{"compound": "orthorhombic YbFe2Al10", "space_group": "Cmcm", "method": "r2SCAN meta-GGA", "elastic constant (C11) [GPa]": 212, "elastic constant (C12) [GPa]": 46.1, "elastic constant (C13) [GPa]": 53.6, "elastic constant (C22) [GPa]": 212, "elastic constant (C23) [GPa]": 36.0, "elastic constant (C33) [GPa]": 193}
{"compound": "tetragonal SrFe2As2", "space_group": "I4/mmm", "method": "r2SCAN meta-GGA", "elastic constant (C11) [GPa]": 125, "elastic constant (C12) [GPa]": 32.0, "elastic constant (C13) [GPa]": 40.2, "elastic constant (C33) [GPa]": 84.1, "elastic constant (C44) [GPa]": 25.9, "elastic constant (C66) [GPa]": 44.2}
{"compound": "tetragonal FeGa2S4", "space_group": "I-4", "method": "r2SCAN meta-GGA", "elastic constant (C16) [GPa]": 7.2}
{"compound": "monoclinic SrLa3Rh4O12", "space_group": "Pm", "method": "r2SCAN meta-GGA", "elastic constant (C46) [GPa]": -2.7}
{"compound": "Sr8PdAu2", "space_group": "C2/m", "method": "r2SCAN meta-GGA", "elastic constant (C46) [GPa]": 3.7}
{"compound": "tetragonal Ca3MgAg2", "space_group": "P4/mmm", "method": "r2SCAN meta-GGA", "elastic constant (C11) [GPa]": 54.1, "elastic constant (C12) [GPa]": 23.1, "elastic constant (C13) [GPa]": 27.2, "elastic constant (C33) [GPa]": 40.1, "elastic constant (C44) [GPa]": 18.1, "elastic constant (C66) [GPa]": 15.2}
{"compound": "tetragonal CaFeIrP2", "space_group": "I-4m2", "method": "r2SCAN meta-GGA", "elastic constant (C11) [GPa]": 225, "elastic constant (C12) [GPa]": 49.3, "elastic constant (C13) [GPa]": 47.4, "elastic constant (C33) [GPa]": 88.4, "elastic constant (C44) [GPa]": 71.5, "elastic constant (C66) [GPa]": 28.2}
{"compound": "trigonal CaZn7O8", "space_group": "P3m1", "method": "r2SCAN meta-GGA", "elastic constant (C11) [GPa]": 188, "elastic constant (C12) [GPa]": 120, "elastic constant (C13) [GPa]": 107, "elastic constant (C33) [GPa]": 184, "elastic constant (C44) [GPa]": 34.5, "elastic constant (C14) [GPa]": 1.9}
{"compound": "tetragonal Nb4MoSb4", "space_group": "I4/m", "method": "r2SCAN meta-GGA", "elastic constant (C11) [GPa]": 164, "elastic constant (C12) [GPa]": 89.1, "elastic constant (C13) [GPa]": 57.0, "elastic constant (C33) [GPa]": 122, "elastic constant (C44) [GPa]": 74.2, "elastic constant (C66) [GPa]": 79.8}
{"compound": "Ba3SiI2", "space_group": "Fddd", "method": "r2SCAN+rVV10", "elastic constant (C44) [GPa]": 8.3, "elastic constant (C55) [GPa]": 21.6, "elastic constant (C66) [GPa]": 8.9}
{"compound": "Ba3NF3", "space_group": "P21/m", "method": "r2SCAN meta-GGA", "elastic constant (C11) [GPa]": 74.7, "elastic constant (C12) [GPa]": 31.8, "elastic constant (C13) [GPa]": 32.0, "elastic constant (C22) [GPa]": 86.8, "elastic constant (C23) [GPa]": 37.0, "elastic constant (C33) [GPa]": 67.1}
{"compound": "monoclinic Pd2Pt4Au", "space_group": "C2/m", "method": "r2SCAN meta-GGA", "elastic constant (C11) [GPa]": 291, "elastic constant (C12) [GPa]": 211, "elastic constant (C13) [GPa]": 187, "elastic constant (C22) [GPa]": 275, "elastic constant (C23) [GPa]": 201, "elastic constant (C33) [GPa]": 282}
{"compound": "monoclinic Ba2CaYSe4", "space_group": "P2/m", "method": "r2SCAN+rVV10", "elastic constant (C11) [GPa]": 89.8, "elastic constant (C12) [GPa]": 26.7, "elastic constant (C13) [GPa]": 39.8, "elastic constant (C22) [GPa]": 90.6, "elastic constant (C23) [GPa]": 40.7, "elastic constant (C33) [GPa]": 90.0}
{"compound": "orthorhombic YPdAu2", "space_group": "Pmmn", "method": "r2SCAN meta-GGA", "elastic constant (C44) [GPa]": 41.8, "elastic constant (C55) [GPa]": 27.7, "elastic constant (C66) [GPa]": 31.9}
{"compound": "orthorhombic Y2CoIrZn", "space_group": "Imm2", "method": "r2SCAN meta-GGA", "elastic constant (C44) [GPa]": 25.7, "elastic constant (C55) [GPa]": 46.4, "elastic constant (C66) [GPa]": 37.6}
{"compound": "orthorhombic SrAgAl2", "space_group": "Cmcm", "method": "r2SCAN meta-GGA", "elastic constant (C44) [GPa]": 23.2, "elastic constant (C55) [GPa]": 47.2, "elastic constant (C66) [GPa]": 19.3}
{"compound": "YPtZn", "space_group": "Cmcm", "method": "r2SCAN meta-GGA", "elastic constant (C11) [GPa]": 181, "elastic constant (C12) [GPa]": 93.3, "elastic constant (C13) [GPa]": 90.4, "elastic constant (C22) [GPa]": 166, "elastic constant (C23) [GPa]": 76.9, "elastic constant (C33) [GPa]": 164}
{"compound": "Cu3PS4", "space_group": "Pmn21", "method": "r2SCAN meta-GGA", "elastic constant (C11) [GPa]": 134, "elastic constant (C12) [GPa]": 66.4, "elastic constant (C13) [GPa]": 49.7, "elastic constant (C22) [GPa]": 138, "elastic constant (C23) [GPa]": 53.7, "elastic constant (C33) [GPa]": 181}
{"compound": "monoclinic Ca2Pt2Bi3", "space_group": "C2/m", "method": "r2SCAN+rVV10", "elastic constant (C11) [GPa]": 91.9, "elastic constant (C12) [GPa]": 60.3, "elastic constant (C13) [GPa]": 65.7, "elastic constant (C22) [GPa]": 96.4, "elastic constant (C23) [GPa]": 55.3, "elastic constant (C33) [GPa]": 91.0}
{"compound": "orthorhombic Mn5Co", "space_group": "Cmmm", "method": "r2SCAN meta-GGA", "elastic constant (C11) [GPa]": 213, "elastic constant (C12) [GPa]": 76.1, "elastic constant (C13) [GPa]": -2.7, "elastic constant (C22) [GPa]": 121, "elastic constant (C23) [GPa]": 78.3, "elastic constant (C33) [GPa]": 210}
{"compound": "triclinic K4MnRu4(CO3)8·8H2O", "space_group": "P-1", "method": "r2SCAN+U+rVV10", "elastic constant (C45) [GPa]": 1.1, "elastic constant (C46) [GPa]": -5.7, "elastic constant (C56) [GPa]": -3.5}
{"compound": "tetragonal ScCrRh2", "space_group": "P4/mmm", "method": "r2SCAN meta-GGA", "elastic constant (C11) [GPa]": 253, "elastic constant (C12) [GPa]": 86.5, "elastic constant (C13) [GPa]": 155, "elastic constant (C33) [GPa]": 180, "elastic constant (C44) [GPa]": 88.8, "elastic constant (C66) [GPa]": 45.1}
{"compound": "Ba6PtP2", "space_group": "C2/m", "method": "r2SCAN+rVV10", "elastic constant (C11) [GPa]": 18.8, "elastic constant (C12) [GPa]": 9.1, "elastic constant (C13) [GPa]": 14.3, "elastic constant (C22) [GPa]": 33.6, "elastic constant (C23) [GPa]": 8.3, "elastic constant (C33) [GPa]": 20.8}
{"compound": "orthorhombic ordered Ba0.5Ca0.5Ga2", "space_group": "Imm2", "method": "r2SCAN meta-GGA", "elastic constant (C44) [GPa]": 33.3, "elastic constant (C55) [GPa]": 45.3, "elastic constant (C66) [GPa]": 37.8}